Simulation summary

| Compound | Case | Functional | Remark | Al 2p3/2 CLS (reference: Al coordinated to 3 C in a free Et3Al molecule) [eV] |
|---|---|---|---|---|
| α-cristobalite SiO2(101) with 4.9 single silanols per nm² | Al atom (in C2H6Al; bonded to H and C, and to 2 O of the surface) of the adsorbed product of the step O-AlEt2* → O-AlHEt* + CH2=CH2 (earlier: AlEt3 monomer binds at O-H and loses Et as C2H6), coverage 0.61 per nm² | PBEsol ΔSCF on r2SCAN+rVV10 geometries | not checked against measurements; the product may have lower forms | 0.20 |